Relaxed structures from a DFT study of interstitial H in amorphous Sn-Zn oxide (Sn:Zn = 1:1)

They can include metastable forms and reference structures, such as a clean host or a free molecule. Learned potentials proposed many of the starting structures, and made any amorphous part.

A periodic cell (HO93Sn31Zn31, charge +1), relaxed in HSE06:
156
Lattice="12.4516 0 0 0 12.4516 0 0 0 12.4516" pbc="T T T"
O 7.077 4.894 0.129
O 4.601 7.108 0.089
O 2.074 3.902 0.379
Zn 5.527 8.967 0.428
Sn 4.075 11.928 0.387
Zn 8.911 7.717 0.514
Zn 2.162 9.681 0.454
O 6.063 11.297 0.651
Zn 11.999 8.46 0.755
O 10.219 9.099 0.771
O 3.669 1.403 0.864
O 9.335 3.237 0.875
O 10.169 6.248 0.889
O 7.063 7.727 1.1
Sn 5.826 5.946 1.241
O 11.964 4.379 1.305
O 0.543 6.779 1.345
O 7.179 1.62 1.424
O 0.703 0.735 1.485
Sn 0.705 2.768 1.47
O 4.599 4.333 1.602
Sn 7.667 11.965 1.659
O 9.635 12.176 2.059
O 8.115 10.023 2.294
O 12.207 10.27 2.334
O 3.583 11.59 2.327
Zn 2.09 7.085 2.399
O 2.303 9.008 2.433
O 5.301 9.365 2.365
Sn 10.183 10.237 2.423
Zn 8.859 3.962 2.607
Sn 11.481 6.038 2.576
Zn 3.165 0.98 2.87
O 2.164 2.864 2.98
Zn 0.239 12.036 2.952
O 5.861 6.681 3.081
Sn 6.952 8.563 3.094
Zn 10.305 1.228 3.186
O 11.88 2.481 3.156
O 6.992 4.144 3.168
O 11.274 7.89 3.277
Sn 6.723 2.044 3.42
O 2.939 5.767 3.41
O 6.947 0.021 3.499
O 4.736 2.132 3.456
O 10.015 5.075 3.503
Sn 3.784 9.921 3.476
Sn 3.818 3.931 3.613
Zn 0.414 9.01 3.833
O 8.787 2.259 3.898
O 8.137 7.282 4.107
O 1.582 0.379 4.164
O 11.226 12.404 4.249
O 12.43 5.46 4.36
O 9.896 9.889 4.395
Zn 0.944 2.192 4.459
Zn 11.261 3.887 4.452
Sn 6.842 5.674 4.588
Zn 9.906 7.91 4.726
O 4.379 8.362 4.71
O 6.672 9.671 4.868
O 4.89 5.113 4.962
O 1.517 7.723 4.988
O 3.319 10.914 5.133
Sn 3.378 6.673 5.166
Zn 7.151 11.553 5.223
O 0.173 10.252 5.388
O 6.633 2.239 5.454
O 3.418 3.004 5.557
Sn 10.735 11.197 5.699
O 8.15 4.733 5.817
Sn 8.516 2.782 5.884
Sn 1.448 11.839 5.879
O 10.496 2.958 5.984
Zn 4.767 1.736 6.125
O 0.706 3.039 6.114
Sn 0.297 6.503 6.109
O 2.132 5.528 6.273
O 10.755 7.154 6.333
Sn 5.837 8.599 6.323
O 6.597 6.751 6.375
O 8.818 11.78 6.385
O 5.716 12.335 6.505
O 2.888 0.553 6.795
O 12.151 12.306 6.895
O 4.125 7.222 6.97
Sn 2.419 3.759 7.092
Zn 9.073 5.879 7.066
Sn 4.025 11.396 7.086
O 10.529 9.905 7.326
Zn 0.15 9.603 7.402
O 1.997 10.51 7.389
Sn 11.756 3.373 7.534
O 4.67 9.618 7.543
O 12.294 5.287 7.636
O 8.246 2.079 7.734
Zn 5.353 5.904 7.729
Zn 2.895 8.538 7.692
O 7.314 9.352 7.7
O 1.015 7.854 7.819
Zn 6.74 0.85 7.979
O 4.116 4.432 8.162
Zn 10.348 8.09 8.17
Sn 8.805 10.854 8.2
O 9.953 4.54 8.256
O 5.113 1.798 8.468
O 8.702 7.068 8.505
O 1.208 3.215 8.574
Zn 11.693 0.478 8.69
O 10.916 2.27 8.966
O 3.62 11.473 9.138
Zn 1.647 11.323 9.239
O 7.306 11.875 9.169
Sn 8.969 3.134 9.297
O 6.975 4.116 9.33
O 10.143 11.939 9.294
Zn 11.331 5.623 9.357
Sn 7.432 8.316 9.445
O 0.249 9.947 9.466
Sn 5.089 3.431 9.636
O 5.802 6.874 9.595
Zn 3.945 0.798 9.748
O 11.423 7.51 9.74
O 9.089 9.558 9.741
O 3.145 8.396 9.75
O 0.829 0.476 9.93
Sn 0.907 8.045 9.989
Zn 4.237 9.968 10.219
Zn 1.291 2.571 10.34
Zn 10.956 10.351 10.355
O 3.318 2.464 10.544
H 9.152 7.105 10.587
Zn 7.335 5.514 10.667
O 1.936 6.391 10.729
Sn 3.943 6.725 10.679
O 6.241 9.531 10.655
O 8.505 1.852 10.817
O 9.095 4.418 10.9
O 4.414 4.817 11.015
O 11.93 4.907 11.045
Zn 9.705 0.292 11.085
O 8.318 7.244 11.064
Sn 6.761 11.447 11.053
O 5.045 12.408 11.103
O 5.753 2.685 11.536
O 11.245 11.725 11.769
O 0.2 2.209 11.925
O 0.848 8.782 11.866
Sn 0.484 0.213 11.978
O 2.132 11.585 12.12
O 8.333 11.846 12.118
Zn 1.009 5.461 12.204
O 3.981 9.93 12.195
Sn 7.596 2.885 12.328
Sn 10.493 4.566 12.331
Sn 3.92 3.193 12.444

A periodic cell (HO93Sn31Zn31, charge +1), relaxed in r2SCAN:
156
Lattice="12.4516 0 0 0 12.4516 0 0 0 12.4516" pbc="T T T"
Sn 3.939 3.182 0.02
O 7.251 4.859 0.094
O 4.652 7.151 0.069
O 2.072 3.878 0.35
Zn 8.913 7.758 0.287
Zn 5.565 8.995 0.402
Sn 4.043 11.91 0.428
Zn 11.823 8.12 0.465
Zn 2.06 9.691 0.513
O 10.428 6.375 0.652
O 10.227 9.123 0.656
O 6.063 11.323 0.67
O 9.413 3.322 0.763
O 3.666 1.405 0.917
Sn 5.933 5.962 1.127
O 7.135 7.739 1.151
O 12.006 4.399 1.367
O 0.668 6.763 1.369
O 0.758 0.738 1.484
O 7.265 1.608 1.471
Sn 0.709 2.76 1.49
O 4.637 4.358 1.58
Sn 7.706 11.942 1.676
O 9.69 12.159 2.063
O 8.161 10.016 2.274
Zn 2.215 7.155 2.399
O 5.323 9.401 2.355
Sn 10.25 10.174 2.38
O 12.257 10.313 2.387
O 3.596 11.614 2.383
Zn 8.903 3.987 2.524
O 2.308 9.05 2.48
Sn 11.573 6.066 2.59
Zn 3.171 0.989 2.899
O 2.194 2.869 2.983
O 7.006 4.145 3.029
O 5.809 6.68 3
Zn 0.239 12.067 2.962
Sn 6.969 8.584 3.085
Zn 10.296 1.196 3.221
O 11.873 2.482 3.161
O 11.266 7.928 3.234
Sn 6.823 2.07 3.448
O 10.019 5.147 3.408
O 2.868 5.742 3.431
O 7.01 0.034 3.531
O 4.801 2.11 3.51
Sn 3.821 9.944 3.516
Sn 3.855 3.95 3.576
Zn 0.437 9.03 3.834
O 8.873 2.355 3.903
O 8.12 7.309 4.145
O 1.601 0.384 4.163
O 11.269 0.004 4.318
Zn 0.922 2.182 4.412
Zn 11.185 3.902 4.41
O 12.403 5.428 4.428
Sn 6.793 5.679 4.449
O 9.887 9.897 4.382
Zn 9.928 7.921 4.737
O 4.4 8.344 4.702
O 6.66 9.707 4.882
O 4.877 5.145 4.954
O 1.492 7.707 5.005
Sn 3.311 6.683 5.182
O 3.313 10.929 5.179
Zn 7.19 11.563 5.236
O 0.149 10.256 5.431
O 6.727 2.3 5.471
O 3.529 3.017 5.53
O 8.14 4.8 5.603
Sn 10.704 11.199 5.715
Zn 4.834 1.669 5.822
Sn 1.407 11.865 5.905
Sn 8.607 2.886 5.969
O 10.626 2.877 5.957
O 0.934 2.901 6.123
Sn 0.274 6.481 6.188
O 10.923 7.388 6.328
O 2.088 5.481 6.384
O 6.55 6.743 6.379
Sn 5.829 8.646 6.359
O 8.791 11.782 6.404
O 5.68 12.403 6.456
O 2.83 0.604 6.819
O 12.121 12.401 6.928
O 4.057 7.277 6.962
Sn 2.597 3.688 7.13
Zn 8.308 6.045 7.079
Sn 3.997 11.464 7.125
Zn 0.097 9.538 7.394
O 10.501 9.93 7.378
O 1.956 10.499 7.414
Sn 11.999 3.123 7.474
H 10.224 4.796 7.605
O 11.81 5.132 7.632
O 4.67 9.684 7.575
O 8.258 1.979 7.742
Zn 5.245 5.977 7.737
Zn 2.878 8.625 7.696
O 9.32 4.407 7.754
O 1.015 7.794 7.822
O 7.326 9.319 7.751
Zn 6.679 0.875 7.958
O 4.209 4.428 8.201
Zn 10.364 8.01 8.19
Sn 8.788 10.862 8.24
O 5.125 1.8 8.623
O 1.295 3.303 8.626
O 8.71 7.054 8.564
Zn 11.688 0.434 8.766
O 10.943 2.362 8.96
O 3.562 11.536 9.163
O 7.258 11.903 9.164
Sn 8.999 3.077 9.266
Zn 1.592 11.309 9.251
O 10.102 12.003 9.338
O 5.669 6.986 9.421
O 7.125 4.086 9.509
Zn 11.415 5.577 9.536
O 0.198 9.929 9.47
Sn 7.439 8.323 9.565
Sn 5.18 3.454 9.723
O 3.092 8.486 9.745
Zn 3.804 0.869 9.813
O 11.481 7.458 9.773
O 9.093 9.597 9.817
O 0.812 0.48 9.927
Sn 0.961 8.053 9.982
Zn 4.17 10.048 10.285
Zn 10.918 10.331 10.414
O 9.675 4.646 10.493
O 3.259 2.558 10.592
Zn 1.215 3.07 10.562
Zn 7.792 5.533 10.625
Sn 4.025 6.773 10.637
O 2.04 6.372 10.7
O 6.165 9.594 10.697
O 8.624 1.952 10.89
Zn 9.739 0.313 11.149
O 4.52 4.847 11.076
O 12.312 4.768 11.056
Sn 6.711 11.509 11.059
O 4.954 12.421 11.125
O 7.93 7.293 11.167
O 5.763 2.612 11.598
O 11.248 11.722 11.8
O 0.837 8.704 11.884
Sn 0.485 0.255 11.95
O 0.075 2.247 11.968
O 2.099 11.567 12.129
O 8.306 11.933 12.114
Sn 10.706 4.55 12.258
Zn 1.224 5.583 12.297
O 3.926 9.909 12.267
Sn 7.588 2.848 12.39

A periodic cell (HO93Sn31Zn31, charge +1), relaxed in HSE06:
156
Lattice="12.4516 0 0 0 12.4516 0 0 0 12.4516" pbc="T T T"
Sn 3.942 3.178 0.023
O 7.23 4.856 0.105
O 4.667 7.141 0.063
Zn 8.915 7.747 0.299
O 2.087 3.869 0.378
Zn 5.556 8.992 0.416
Sn 4.053 11.908 0.429
Zn 11.843 8.163 0.539
Zn 2.073 9.695 0.496
O 9.4 3.342 0.748
O 10.422 6.356 0.673
O 10.215 9.114 0.712
O 6.066 11.326 0.673
O 3.696 1.399 0.913
Sn 5.928 5.963 1.134
O 7.131 7.734 1.164
O 11.998 4.372 1.365
O 0.661 6.739 1.373
O 0.742 0.737 1.478
O 7.27 1.626 1.474
Sn 0.717 2.751 1.488
O 4.638 4.359 1.578
Sn 7.691 11.954 1.679
O 9.666 12.164 2.064
O 8.141 10.036 2.299
Zn 2.184 7.149 2.429
O 5.32 9.39 2.369
Sn 10.226 10.204 2.394
O 12.225 10.31 2.391
O 3.611 11.604 2.377
Zn 8.897 3.991 2.52
O 2.309 9.047 2.478
Sn 11.577 6.041 2.586
Zn 3.189 0.982 2.893
O 2.21 2.857 2.977
O 7.008 4.145 3.046
O 5.817 6.671 2.996
Zn 0.229 12.066 2.961
Sn 6.967 8.582 3.086
Zn 10.293 1.198 3.239
O 11.894 2.47 3.165
O 11.289 7.89 3.23
Sn 6.827 2.08 3.449
O 10.03 5.133 3.404
O 2.877 5.734 3.441
O 7.012 0.053 3.526
O 4.81 2.128 3.517
Sn 3.813 9.932 3.51
Sn 3.857 3.95 3.571
Zn 0.411 9.027 3.839
O 8.87 2.362 3.911
O 8.103 7.305 4.145
O 1.593 0.365 4.168
O 11.241 12.425 4.315
Zn 0.954 2.175 4.414
Zn 11.197 3.891 4.403
O 12.404 5.426 4.428
O 9.905 9.879 4.38
Sn 6.785 5.679 4.451
Zn 9.938 7.897 4.713
O 4.394 8.338 4.698
O 4.876 5.143 4.938
O 6.658 9.693 4.885
O 1.502 7.689 4.993
Sn 3.317 6.678 5.177
O 3.314 10.918 5.163
Zn 7.176 11.561 5.234
O 0.15 10.25 5.43
O 6.74 2.291 5.464
O 3.524 3.026 5.538
O 8.11 4.797 5.617
Sn 10.706 11.177 5.721
Zn 4.847 1.688 5.83
Sn 1.403 11.848 5.899
Sn 8.602 2.899 5.963
O 10.611 2.901 5.965
O 0.923 2.918 6.12
Sn 0.283 6.484 6.175
O 10.951 7.395 6.314
O 2.088 5.489 6.383
O 6.531 6.748 6.375
Sn 5.823 8.642 6.352
O 8.794 11.751 6.406
O 5.67 12.407 6.467
O 2.818 0.578 6.802
O 4.052 7.277 6.947
O 12.123 12.371 6.916
Sn 2.587 3.706 7.12
Zn 8.269 6.04 7.099
Sn 3.99 11.458 7.104
Zn 0.108 9.532 7.394
O 10.503 9.926 7.384
O 1.962 10.5 7.401
Sn 11.992 3.155 7.461
O 4.662 9.683 7.541
H 10.219 4.816 7.611
O 11.813 5.145 7.627
O 8.257 2.013 7.736
Zn 2.878 8.618 7.702
O 9.321 4.434 7.765
Zn 5.217 5.99 7.756
O 1.022 7.791 7.825
O 7.305 9.321 7.764
Zn 6.692 0.874 7.969
O 4.202 4.413 8.197
Zn 10.37 7.994 8.172
Sn 8.784 10.851 8.239
O 5.152 1.819 8.639
O 1.291 3.307 8.605
O 8.7 7.08 8.557
Zn 11.677 0.449 8.744
O 10.935 2.377 8.926
O 3.577 11.537 9.142
Zn 1.604 11.327 9.227
O 7.276 11.904 9.175
Sn 8.996 3.1 9.262
O 10.099 12 9.322
O 5.652 6.993 9.435
O 7.119 4.097 9.516
Zn 11.442 5.578 9.545
O 0.222 9.928 9.468
Sn 7.444 8.332 9.568
Sn 5.18 3.467 9.728
Zn 3.854 0.866 9.809
O 11.503 7.459 9.753
O 3.093 8.482 9.755
O 9.081 9.611 9.818
O 0.798 0.474 9.925
Sn 0.965 8.062 9.989
Zn 4.18 10.048 10.274
Zn 10.936 10.353 10.376
Zn 1.237 3.011 10.531
O 9.672 4.645 10.503
O 3.273 2.549 10.602
Zn 7.795 5.537 10.647
Sn 4.021 6.774 10.647
O 2.042 6.395 10.717
O 6.175 9.602 10.69
O 8.623 1.98 10.882
Zn 9.723 0.31 11.133
O 4.496 4.846 11.065
O 12.298 4.755 11.07
Sn 6.718 11.499 11.06
O 4.968 12.4 11.13
O 7.931 7.306 11.164
O 5.763 2.633 11.6
O 11.253 11.737 11.781
Sn 0.488 0.248 11.947
O 0.827 8.709 11.888
O 0.122 2.233 11.965
O 2.108 11.586 12.14
O 8.284 11.965 12.118
Sn 10.699 4.561 12.263
Zn 1.222 5.558 12.292
O 3.933 9.921 12.262
Sn 7.584 2.851 12.386

A periodic cell (HO93Sn31Zn31, charge +1), relaxed in r2SCAN:
156
Lattice="12.4516 0 0 0 12.4516 0 0 0 12.4516" pbc="T T T"
O 7.1 4.862 0.218
O 4.587 7.137 0.169
O 2.047 3.942 0.345
Zn 8.868 7.759 0.281
Zn 5.565 8.994 0.412
Zn 2.141 9.686 0.439
Sn 4.069 11.95 0.383
Zn 11.952 8.405 0.612
O 10.207 9.109 0.648
O 6.046 11.313 0.665
O 3.657 1.448 0.846
O 9.36 3.19 0.913
O 10.099 6.288 0.857
O 11.932 4.433 1.234
O 7.082 7.747 1.186
Sn 5.865 5.979 1.28
O 0.518 6.798 1.283
O 7.164 1.58 1.41
Sn 0.668 2.81 1.426
O 0.678 0.774 1.475
O 4.616 4.345 1.609
Sn 7.678 11.934 1.662
O 9.663 12.186 2.024
Zn 2.064 7.082 2.345
O 8.152 10.005 2.288
Sn 10.229 10.217 2.334
O 12.246 10.337 2.282
O 3.564 11.613 2.324
O 2.289 9.019 2.414
O 5.315 9.365 2.375
Sn 11.428 6.08 2.531
Zn 8.852 3.91 2.629
Zn 3.122 0.992 2.854
Zn 0.227 12.076 2.95
O 2.11 2.886 2.953
Zn 10.313 1.251 3.111
O 11.821 2.568 3.12
O 11.291 7.993 3.145
Sn 6.979 8.589 3.126
O 6.974 4.059 3.2
O 6.08 6.65 3.204
O 3.004 5.814 3.338
Sn 6.694 1.972 3.422
O 4.707 2.1 3.437
O 9.944 5.12 3.49
Sn 3.781 9.939 3.466
O 6.919 12.402 3.503
Sn 3.771 3.911 3.572
Zn 0.504 9.073 3.751
O 8.773 2.201 3.9
O 1.588 0.425 4.139
O 11.277 0.098 4.276
O 12.38 5.519 4.319
O 8.35 7.426 4.332
O 9.91 10.026 4.342
Zn 0.85 2.2 4.419
Zn 11.199 3.952 4.472
Sn 6.775 5.459 4.689
O 4.432 8.392 4.714
Zn 10.208 8.136 4.758
O 1.592 7.757 4.907
O 6.763 9.622 4.933
O 4.828 5.056 4.976
Sn 3.412 6.698 5.124
O 3.322 10.944 5.122
H 8.021 7.614 5.233
Zn 7.153 11.544 5.249
O 0.171 10.294 5.335
O 6.609 2.128 5.476
O 3.385 2.958 5.494
Sn 10.727 11.304 5.689
Sn 8.519 2.612 5.92
O 8.051 4.563 5.948
Sn 1.446 11.874 5.861
O 10.487 2.925 5.987
Zn 4.702 1.666 6.091
O 0.69 3.074 6.069
Sn 0.386 6.541 6.077
O 2.151 5.52 6.211
O 6.692 6.745 6.322
O 11.213 7.698 6.299
Sn 5.835 8.587 6.398
O 8.783 11.907 6.384
O 5.699 12.277 6.52
O 2.907 0.594 6.796
O 4.212 7.179 6.944
O 12.158 12.387 6.868
Sn 2.422 3.735 7.044
Sn 3.985 11.376 7.11
Zn 0.136 9.472 7.256
O 10.454 10 7.293
O 1.984 10.537 7.358
Sn 11.764 3.4 7.514
O 12.082 5.357 7.528
O 4.634 9.597 7.601
Zn 8.279 5.442 7.654
Zn 2.971 8.473 7.742
O 8.201 2.053 7.834
O 1.147 7.811 7.801
O 7.301 9.33 7.76
Zn 5.357 5.909 7.902
Zn 6.671 0.825 7.985
O 3.995 4.455 8.145
Zn 10.308 8.067 8.058
Sn 8.791 10.873 8.204
O 5.086 1.832 8.444
O 9.856 4.42 8.38
O 8.7 7.069 8.451
O 1.169 3.307 8.557
Zn 11.762 0.353 8.704
O 11.072 2.185 8.969
O 6.722 4.567 9.049
Zn 1.64 11.269 9.223
O 3.61 11.487 9.166
O 7.282 11.884 9.166
Zn 11.137 5.714 9.295
O 0.215 9.941 9.345
O 10.14 11.967 9.314
Sn 9.206 2.826 9.394
O 5.596 7.072 9.543
Sn 5.036 3.495 9.583
Sn 7.477 8.292 9.563
Zn 3.918 0.822 9.746
O 11.418 7.568 9.66
O 3.072 8.462 9.793
O 9.113 9.572 9.758
O 0.885 0.469 9.919
Sn 0.909 8.053 9.934
Zn 4.253 9.973 10.231
Zn 1.266 2.571 10.291
Zn 10.96 10.242 10.319
O 3.294 2.497 10.517
Zn 7.312 5.501 10.704
O 1.906 6.384 10.725
Sn 3.915 6.785 10.733
O 6.214 9.577 10.701
O 8.524 1.641 10.88
O 8.892 4.176 10.943
O 4.405 4.853 11.039
O 11.782 4.933 10.967
O 5.049 0.035 11.112
O 7.981 7.207 11.132
Sn 6.752 11.483 11.061
Zn 9.754 0.117 11.185
O 5.807 2.74 11.423
O 0.828 8.837 11.805
O 11.316 11.605 11.77
O 0.164 2.222 11.873
Sn 0.494 0.215 11.966
Zn 0.924 5.448 12.136
O 2.139 11.59 12.124
O 3.974 9.931 12.216
O 8.361 11.678 12.151
Sn 7.619 2.863 12.321
Sn 10.398 4.593 12.315
Sn 3.917 3.242 12.413

A periodic cell (HO93Sn31Zn31, charge +1), relaxed in HSE06:
156
Lattice="12.4516 0 0 0 12.4516 0 0 0 12.4516" pbc="T T T"
O 7.06 4.873 0.212
O 4.557 7.113 0.227
Zn 8.862 7.764 0.292
O 2.034 3.923 0.368
Zn 5.552 8.99 0.443
Zn 2.132 9.698 0.449
Sn 4.077 11.937 0.399
Zn 11.966 8.421 0.661
O 10.207 9.104 0.694
O 6.049 11.315 0.666
O 3.694 1.431 0.874
O 9.329 3.225 0.9
O 10.091 6.29 0.88
O 11.907 4.425 1.233
O 7.062 7.755 1.174
Sn 5.857 5.976 1.304
O 0.514 6.778 1.305
O 7.167 1.6 1.41
Sn 0.645 2.808 1.423
O 0.666 0.784 1.467
O 4.602 4.337 1.635
Sn 7.674 11.959 1.647
O 9.655 12.215 2.007
O 8.152 10.047 2.267
Sn 10.222 10.267 2.321
O 12.232 10.358 2.267
O 3.58 11.582 2.328
Zn 2.043 7.07 2.394
O 2.286 9.012 2.443
O 5.319 9.335 2.403
Sn 11.42 6.081 2.545
Zn 8.851 3.909 2.641
Zn 3.125 0.968 2.851
O 2.103 2.876 2.937
Zn 0.219 12.091 2.951
Zn 10.302 1.259 3.127
O 11.823 2.571 3.115
Sn 7.022 8.609 3.108
O 6.962 4.031 3.195
O 6.131 6.63 3.199
O 11.36 7.98 3.168
Sn 6.689 1.967 3.417
O 2.994 5.792 3.375
O 4.7 2.091 3.486
O 9.956 5.109 3.494
Sn 3.791 9.911 3.48
O 6.925 12.418 3.484
Sn 3.741 3.892 3.571
Zn 0.515 9.093 3.75
O 8.76 2.207 3.914
O 1.592 0.427 4.141
O 8.47 7.574 4.167
O 11.281 0.122 4.285
O 12.378 5.52 4.331
O 9.95 10.085 4.317
Zn 0.857 2.203 4.412
Zn 11.203 3.945 4.475
Sn 6.717 5.398 4.676
O 4.42 8.361 4.735
Zn 10.25 8.206 4.768
O 1.622 7.734 4.931
O 6.726 9.661 4.895
O 4.805 5.023 4.975
H 8.03 7.465 5.044
Sn 3.43 6.675 5.145
O 3.318 10.932 5.104
Zn 7.142 11.561 5.243
O 0.183 10.32 5.322
O 6.605 2.098 5.468
O 3.345 2.971 5.496
Sn 10.741 11.328 5.694
Sn 8.497 2.6 5.927
O 7.997 4.534 5.94
Sn 1.445 11.892 5.855
Zn 4.657 1.614 6.004
O 10.453 2.946 5.998
O 0.662 3.102 6.055
Sn 0.4 6.531 6.067
O 6.9 6.857 6.078
O 2.173 5.54 6.264
O 11.292 7.761 6.311
Sn 5.896 8.572 6.354
O 8.785 11.926 6.381
O 5.678 12.257 6.527
O 2.938 0.575 6.762
O 4.39 7.077 6.936
O 12.163 12.412 6.854
Sn 2.393 3.731 7.048
Sn 3.972 11.328 7.086
Zn 0.219 9.435 7.211
O 10.434 10.029 7.273
O 1.963 10.586 7.337
Sn 11.742 3.41 7.501
O 12.067 5.358 7.503
Zn 8.36 5.52 7.543
O 4.607 9.534 7.508
O 8.181 2.08 7.84
O 1.231 7.794 7.832
Zn 3.086 8.311 7.8
O 7.271 9.344 7.774
Zn 6.648 0.827 7.983
Zn 5.302 5.833 8.078
Zn 10.325 8.116 8.069
O 3.916 4.393 8.213
Sn 8.791 10.894 8.19
O 9.839 4.451 8.375
O 8.693 7.112 8.417
O 5.083 1.811 8.509
O 1.134 3.28 8.536
Zn 11.754 0.387 8.691
O 11.034 2.213 8.946
O 6.621 4.567 9.074
O 3.625 11.44 9.139
Zn 1.64 11.272 9.195
O 7.298 11.894 9.173
Zn 11.157 5.712 9.302
O 0.233 9.925 9.328
O 10.141 11.977 9.299
Sn 9.182 2.869 9.386
Sn 4.986 3.45 9.638
O 11.452 7.563 9.633
Sn 7.5 8.318 9.565
Zn 3.918 0.779 9.747
O 5.574 7.049 9.657
O 9.127 9.585 9.725
O 3.097 8.425 9.831
O 0.88 0.455 9.917
Sn 0.922 8.062 9.943
Zn 1.273 2.55 10.278
Zn 4.256 9.957 10.252
Zn 10.985 10.285 10.283
O 3.281 2.451 10.564
Zn 7.267 5.532 10.704
O 6.231 9.587 10.689
O 1.889 6.397 10.764
Sn 3.888 6.759 10.813
O 8.523 1.691 10.872
O 8.868 4.206 10.94
O 11.752 4.933 10.986
O 4.342 4.821 11.078
O 8.022 7.221 11.104
Sn 6.747 11.482 11.055
O 5.034 12.444 11.119
Zn 9.741 0.142 11.162
O 5.784 2.738 11.465
O 11.317 11.636 11.748
O 0.82 8.84 11.812
O 0.176 2.21 11.871
Sn 0.499 0.217 11.966
O 2.145 11.608 12.147
O 8.338 11.728 12.136
Zn 0.9 5.438 12.16
O 3.973 9.926 12.232
Sn 7.604 2.883 12.315
Sn 10.369 4.617 12.322
Sn 3.897 3.226 12.45

A periodic cell (HO93Sn31Zn31, charge -1), relaxed in r2SCAN:
156
Lattice="12.4516 0 0 0 12.4516 0 0 0 12.4516" pbc="T T T"
Sn 3.823 3.138 0.045
O 6.961 4.881 0.19
Zn 8.799 7.782 0.272
O 1.962 3.912 0.387
O 4.315 7.045 0.421
Sn 4.107 11.865 0.391
Zn 5.501 8.901 0.475
Zn 2.194 9.624 0.48
O 10.195 9.096 0.644
Zn 11.974 8.466 0.653
O 6.077 11.23 0.667
O 3.674 1.352 0.915
O 9.287 3.209 0.893
O 9.96 6.279 0.927
O 6.973 7.701 1.102
O 11.854 4.443 1.174
Sn 5.725 5.903 1.339
O 7.139 1.571 1.418
O 0.462 6.821 1.372
O 0.694 0.763 1.471
Sn 0.606 2.807 1.45
O 4.578 4.199 1.689
Sn 7.683 11.911 1.669
O 9.666 12.139 2.057
O 8.142 9.959 2.274
O 12.233 10.305 2.301
O 3.561 11.54 2.325
O 2.304 8.995 2.409
O 5.324 9.369 2.415
Sn 10.206 10.145 2.375
Sn 11.334 6.108 2.532
Zn 8.858 3.883 2.636
Zn 1.919 7.062 2.621
Zn 3.133 0.941 2.858
Zn 0.261 12.051 2.937
O 2.113 2.87 2.967
Zn 10.303 1.221 3.124
O 11.818 2.564 3.127
Sn 6.973 8.524 3.118
O 6.984 4.076 3.161
O 5.876 6.659 3.179
O 11.158 8.023 3.154
Sn 6.706 1.973 3.429
O 3.016 5.753 3.424
O 9.958 5.058 3.529
Sn 3.776 9.865 3.509
O 6.955 12.396 3.516
O 4.703 2.019 3.581
Sn 3.788 3.873 3.644
Zn 0.399 9.065 3.804
O 8.783 2.19 3.9
O 8.252 7.249 4.031
O 1.615 0.454 4.137
O 11.334 0.102 4.246
O 12.398 5.533 4.261
O 9.902 10.03 4.393
Zn 0.886 2.24 4.455
Zn 11.239 3.95 4.506
Sn 6.931 5.6 4.592
Zn 9.892 8.037 4.718
O 1.611 7.726 4.76
O 4.444 8.387 4.818
O 6.787 9.614 4.92
O 4.966 5.019 4.986
O 3.38 10.962 5.122
Sn 3.579 6.625 5.171
O 0.258 10.348 5.337
Zn 7.244 11.507 5.258
O 6.628 2.114 5.484
O 3.349 3.011 5.549
Sn 10.812 11.324 5.671
O 8.147 4.564 5.837
Sn 8.532 2.612 5.931
Sn 1.547 11.927 5.866
Zn 4.693 1.64 5.995
O 10.505 2.915 6.007
Sn 0.398 6.593 5.999
O 0.655 3.171 6.089
O 11.232 7.781 6.074
O 2.176 5.6 6.254
O 6.877 6.713 6.326
O 8.909 12.021 6.347
Sn 6.107 8.553 6.494
O 5.786 12.234 6.534
O 12.26 0.013 6.841
O 3.058 0.586 6.777
O 4.379 7.075 7.009
Sn 2.38 3.8 7.093
Sn 4.087 11.306 7.107
Zn 0.31 9.599 7.28
O 10.627 10.137 7.341
Zn 8.442 5.695 7.352
O 2.07 10.613 7.369
O 11.982 5.505 7.468
Sn 11.7 3.548 7.559
O 4.757 9.517 7.614
O 7.645 9.504 7.616
O 1.2 7.877 7.732
O 8.181 2.074 7.842
Zn 3.108 8.304 7.794
Zn 10.561 8.213 7.851
Zn 6.643 0.862 8.002
Zn 5.346 5.909 8.199
Sn 8.906 11.034 8.198
O 3.866 4.451 8.287
O 9.783 4.461 8.329
O 9.114 7.093 8.402
O 5.063 1.82 8.515
H 6.499 7.577 8.487
O 1.094 3.4 8.594
Zn 11.827 0.48 8.658
O 11.039 2.275 8.984
O 6.572 4.539 9.13
O 3.736 11.393 9.174
O 7.348 11.955 9.182
Zn 10.786 5.946 9.315
Zn 1.77 11.307 9.273
O 10.231 12.091 9.317
Sn 9.143 2.9 9.397
Sn 7.771 8.348 9.445
O 0.33 10.022 9.37
O 11.454 7.74 9.607
Sn 4.931 3.456 9.681
Zn 3.968 0.742 9.777
O 3.03 8.368 9.821
O 9.194 9.746 9.806
O 0.927 0.491 9.909
Sn 0.923 8.105 9.937
O 5.347 6.766 10.047
Zn 4.373 9.782 10.165
Zn 1.245 2.567 10.288
Zn 11.052 10.283 10.308
O 3.225 2.351 10.581
O 6.32 9.542 10.576
Zn 7.02 5.661 10.75
O 1.704 6.351 10.799
O 8.53 1.679 10.889
O 8.752 4.224 10.934
O 11.579 5.08 10.927
Sn 3.666 6.635 11
O 8.169 7.184 11.005
Sn 6.794 11.425 11.044
Zn 9.775 0.161 11.188
O 4.16 4.687 11.214
O 5.097 12.448 11.154
O 5.733 2.676 11.477
O 0.846 8.853 11.832
O 11.341 11.624 11.774
O 0.127 2.201 11.874
Sn 0.536 0.209 11.96
O 2.173 11.552 12.107
Zn 0.738 5.423 12.214
O 4.013 9.852 12.168
O 8.374 11.728 12.158
Sn 7.548 2.879 12.302
Sn 10.253 4.649 12.292
